Calculated properties

formula  case  method  remark  quadrupole coupling eQVzz/h of ⁷⁵As [MHz]  net spin on the atom (in its Voronoi cell) [electrons]
zinc-blende GaAs  Si_As–Si_As complex, charge -1, spin 1/2, about C2v symmetry, nucleus: As with 4 Ga at 2.44 to 2.48 Å, 4.01 Å from the atom with the most spin, mean of 4 alike  r2SCAN on HSE06 geometries  probably depends on the cell's size  -12.6  0.015